Calculated properties

At the DFT (r2SCAN) level, rhombohedral Se1 Zn1 [R3m, no. 160] shows a powder SHG coefficient of 12.7 pm/V, a largest nonlinear optical coefficient d with fundamental and second harmonic polarised in the same direction of 25.1 pm/V and a Miller coefficient of 0.084 pm/V. According to DFT (r2SCAN), half-Heusler DyNiBi has a powder SHG coefficient of 698 pm/V, a largest nonlinear optical coefficient d with fundamental and second harmonic polarised in the same direction of 954 pm/V, a refractive index of 4.449 and a Miller coefficient of 0.105 pm/V. At the DFT (r2SCAN) level, monoclinic Na₂S₄O₆·2H₂O [C2, no. 5] shows a powder SHG coefficient of 0.29 pm/V, a largest nonlinear optical coefficient d with fundamental and second harmonic polarised in the same direction of 0.48 pm/V and a Miller coefficient of 0.081 pm/V. According to DFT (r2SCAN), hexagonal As1 K1 Sn1 [P6₃mc, no. 186] has a powder SHG coefficient of 31.0 pm/V, a largest nonlinear optical coefficient d with fundamental and second harmonic polarised in the same direction of 70.4 pm/V and a Miller coefficient of 0.067 pm/V. According to DFT (r2SCAN), BaTiO3 [Amm2] has a powder SHG coefficient of 13.2 pm/V, a largest nonlinear optical coefficient d with fundamental and second harmonic polarised in the same direction of 19.6 pm/V and a Miller coefficient of 0.167 pm/V. At the DFT (r2SCAN) level, orthorhombic As2 Ba1 Ca1 Zn1 [Cmc2₁, no. 36] shows a powder SHG coefficient of 4.97 pm/V, a largest nonlinear optical coefficient d with fundamental and second harmonic polarised in the same direction of 9.15 pm/V and a Miller coefficient of 0.008 pm/V. According to DFT (r2SCAN), cubic O4 Si1 Ti1 [F-43m, no. 216] has a powder SHG coefficient of 3.99 pm/V, a largest nonlinear optical coefficient d with fundamental and second harmonic polarised in the same direction of 5.45 pm/V, a refractive index of 1.569 and a Miller coefficient of 1.281 pm/V. According to DFT (r2SCAN), orthorhombic B3 Br1 O9 Sr5 [C222₁, no. 20] has a powder SHG coefficient of 0.54 pm/V, a largest nonlinear optical coefficient d with fundamental and second harmonic polarised in the same direction of 0.74 pm/V and a Miller coefficient of 0.067 pm/V. According to DFT (r2SCAN), Ca2Ga2GeO7 [P21] has a powder SHG coefficient of 0.36 pm/V, a largest nonlinear optical coefficient d with fundamental and second harmonic polarised in the same direction of 0.50 pm/V and a Miller coefficient of 0.036 pm/V. At the DFT (r2SCAN) level, cubic B14 Cl2 Li10 O25 [F23, no. 196] shows a powder SHG coefficient of 0.08 pm/V, a largest nonlinear optical coefficient d with fundamental and second harmonic polarised in the same direction of 0.11 pm/V, a refractive index of 1.641 and a Miller coefficient of 0.016 pm/V. At the DFT (r2SCAN) level, cubic Al6 O16 S1 Sr4 [I-43m, no. 217] shows a powder SHG coefficient of 0.18 pm/V, a largest nonlinear optical coefficient d with fundamental and second harmonic polarised in the same direction of 0.25 pm/V, a refractive index of 1.565 and a Miller coefficient of 0.061 pm/V. At the DFT (r2SCAN) level, tetragonal Ag1 Tb1 Te2 [P-42₁m, no. 113] shows a powder SHG coefficient of 2.43 pm/V, a largest nonlinear optical coefficient d with fundamental and second harmonic polarised in the same direction of 3.31 pm/V and a Miller coefficient of 0.003 pm/V. According to DFT (r2SCAN), γ-CaP₂O₆ [Cc, no. 9] has a powder SHG coefficient of 0.10 pm/V, a largest nonlinear optical coefficient d with fundamental and second harmonic polarised in the same direction of 0.22 pm/V and a Miller coefficient of 0.030 pm/V. At the DFT (r2SCAN) level, Cd5TeS4 [I-4m2] shows a powder SHG coefficient of 16.2 pm/V, a largest nonlinear optical coefficient d with fundamental and second harmonic polarised in the same direction of 22.1 pm/V and a Miller coefficient of 0.128 pm/V. According to DFT (r2SCAN), orthorhombic In1 Sb1 Se3 [Cmc2₁, no. 36] has a powder SHG coefficient of 61.5 pm/V, a largest nonlinear optical coefficient d with fundamental and second harmonic polarised in the same direction of 90.7 pm/V and a Miller coefficient of 0.048 pm/V. According to DFT (r2SCAN), CaCu2SiS4 [I-42m] has a powder SHG coefficient of 4.43 pm/V, a largest nonlinear optical coefficient d with fundamental and second harmonic polarised in the same direction of 6.05 pm/V and a Miller coefficient of 0.033 pm/V. At the DFT (r2SCAN) level, β-GaO(OH) shows a powder SHG coefficient of 0.75 pm/V, a largest nonlinear optical coefficient d with fundamental and second harmonic polarised in the same direction of 1.09 pm/V and a Miller coefficient of 0.041 pm/V. At the DFT (r2SCAN) level, orthorhombic Ca2 O3 Zn1 [Cmc2₁, no. 36] shows a powder SHG coefficient of 1.72 pm/V, a largest nonlinear optical coefficient d with fundamental and second harmonic polarised in the same direction of 3.92 pm/V and a Miller coefficient of 0.123 pm/V. At the DFT (r2SCAN) level, rhombohedral La1 Sc1 Se6 Y2 [R3, no. 146] shows a powder SHG coefficient of 6.31 pm/V, a largest nonlinear optical coefficient d with fundamental and second harmonic polarised in the same direction of 9.17 pm/V and a Miller coefficient of 0.032 pm/V. At the DFT (r2SCAN) level, sulvanite Cu₃VS₄ shows a powder SHG coefficient of 3.16 pm/V, a largest nonlinear optical coefficient d with fundamental and second harmonic polarised in the same direction of 4.32 pm/V, a refractive index of 2.615 and a Miller coefficient of 0.016 pm/V. According to DFT (r2SCAN), orthorhombic Ba1 K4 O9 Si3 [Ama2, no. 40] has a powder SHG coefficient of 0.26 pm/V, a largest nonlinear optical coefficient d with fundamental and second harmonic polarised in the same direction of 0.61 pm/V and a Miller coefficient of 0.068 pm/V. According to DFT (r2SCAN), tetragonal Ge1 O4 Si1 [I-4, no. 82] has a powder SHG coefficient of 1.06 pm/V, a largest nonlinear optical coefficient d with fundamental and second harmonic polarised in the same direction of 1.46 pm/V and a Miller coefficient of 0.412 pm/V. According to DFT (r2SCAN), AuInTe2 [I-42m] has a powder SHG coefficient of 53.4 pm/V, a largest nonlinear optical coefficient d with fundamental and second harmonic polarised in the same direction of 73.0 pm/V and a Miller coefficient of 0.122 pm/V. At the DFT (r2SCAN) level, rhombohedral Cd1 S1 [R3m, no. 160] shows a powder SHG coefficient of 8.35 pm/V, a largest nonlinear optical coefficient d with fundamental and second harmonic polarised in the same direction of 14.0 pm/V and a Miller coefficient of 0.097 pm/V. At the DFT (r2SCAN) level, benitoite-type BaSi₄O₉ shows a powder SHG coefficient of 0.23 pm/V, a largest nonlinear optical coefficient d with fundamental and second harmonic polarised in the same direction of 0.34 pm/V and a Miller coefficient of 0.043 pm/V. At the DFT (r2SCAN) level, tetragonal Ge1 Hg2 Se4 [I-4, no. 82] shows a powder SHG coefficient of 106 pm/V, a largest nonlinear optical coefficient d with fundamental and second harmonic polarised in the same direction of 145 pm/V and a Miller coefficient of 0.178 pm/V. At the DFT (r2SCAN) level, SrAl4S7 [Pmn21] shows a powder SHG coefficient of 2.37 pm/V, a largest nonlinear optical coefficient d with fundamental and second harmonic polarised in the same direction of 5.12 pm/V and a Miller coefficient of 0.063 pm/V. According to DFT (r2SCAN), monoclinic Cu2 Mg1 S1 Se3 Si1 [Cm, no. 8] has a powder SHG coefficient of 8.60 pm/V, a largest nonlinear optical coefficient d with fundamental and second harmonic polarised in the same direction of 13.8 pm/V and a Miller coefficient of 0.042 pm/V. According to DFT (r2SCAN), orthorhombic Al1 Na1 P2 S6 [Fdd2, no. 43] has a powder SHG coefficient of 2.14 pm/V, a largest nonlinear optical coefficient d with fundamental and second harmonic polarised in the same direction of 3.89 pm/V and a Miller coefficient of 0.063 pm/V. According to DFT (r2SCAN), rhombohedral Ba3 Lu4 O9 [R32, no. 155] has a powder SHG coefficient of 0.13 pm/V, a largest nonlinear optical coefficient d with fundamental and second harmonic polarised in the same direction of 0.19 pm/V and a Miller coefficient of 0.005 pm/V. According to DFT (r2SCAN), orthorhombic As1 Bi3 S6 [Cmc2₁, no. 36] has a powder SHG coefficient of 63.3 pm/V, a largest nonlinear optical coefficient d with fundamental and second harmonic polarised in the same direction of 139 pm/V and a Miller coefficient of 0.055 pm/V. According to DFT (r2SCAN), orthorhombic B4 Hg1 O7 [Pmn2₁, no. 31] has a powder SHG coefficient of 5.47 pm/V, a largest nonlinear optical coefficient d with fundamental and second harmonic polarised in the same direction of 7.09 pm/V and a Miller coefficient of 0.207 pm/V.